Calculated properties

cadmium bismuth oxide (CdBi₂O) (Pmna, no. 53) / r²SCAN / magnetic moment 0.00 μ_B/atom
LaBiMgSiO₆ (P2₁, no. 4) / r²SCAN / G 88 GPa / Young's modulus (Y) 219 GPa
Ge2Sb2TeSe2S2 (P-3m1) / HSE06+D3 / calculated lowest direct bandgap 0.93 eV / density 5.80 g/cm^3 / decomposition energy ΔE_d (compound minus competing phases) 91 meV atom⁻¹
barium hafnium sulfide (BaHfS₃) (Pnma, no. 62), (001)-oriented surface / r²SCAN+rVV10 / surface energy σ 0.80 J m-2
scandium copper antimonide (Sc₂CuSb) (I4/mmm, no. 139) / r²SCAN / formation energy -0.52 eV/atom
Ga2AlAs3 (P3m1), (11-20) surface / r²SCAN / surface energy σ 0.76 J m-2
SrBiFeTiO₆ (R3, no. 146) / r²SCAN+U / lowest optical phonon frequency at Γ 91 1/cm
tantalum niobium oxide (TaNbO₅) (Cc, no. 9) / r²SCANh / magnetic moment 0.00 μ_B/atom